BaSr2CaTe4 [P2/m], -0.5% equibiaxial strain in (100) by HISS → calculated smallest direct gap 2.617 eV
InGa2As2Sb [P3m1] by WC → calculated band gap 0.0 eV